| Compound | Space group | System | Functional | Remark | VBM depth below vacuum [eV] |
|---|---|---|---|---|---|
| VMg₂Br₆ | C2/m | sheet, 2L | r2SCAN+D3(BJ) | - | 5.39 |
| ZnBa₂NAs(010) | P2₁/m | t_film = 4.1 Å | HSE06 | - | 2.59 |
| RhBiBr₆ | C2 | sheet, 2L | rVV10 | - | 6.38 |
| MgTe | - | (010) film, about 14 Å thick, with S for the outermost Te | HSE06 | - | 5.88 |
| sodium monophosphide(001) | P2₁2₁2₁ | t_film = 5.0 Å | LDA | - | 2.96 |
| HfSTe | Pm | sheet, 1 ML | HSE06+D3(BJ) | doubtful: the cells may differ in a second way, such as a distortion that only some of them made, so their differences needn't come from the stated change | 5.26 |
| MgCs₂Cl₄(100) | I4/mmm | t_film = 12.6 Å | N12-SX | - | 6.45 |
| pyrite-type GeN2 | Pa-3 | (001) surface, 11.7 Å film | LDA | - | 5.33 |
| Hf₅S₈Se₂ | C2/m | sheet, 2L | mTASK | - | 6.52 |
| ZnBeS₂(010) | Cm | t_film = 5.4 Å | r2SCAN | - | 6.54 |
| SnCs₂Cl₂At₂(100) | I4/mmm | t_film = 11.1 Å | HSE06 | - | 5.31 |
| Ag₂GeS₃(010) | Cc | t_film = 18.1 Å | rev-vdW-DF2 | - | 5.71 |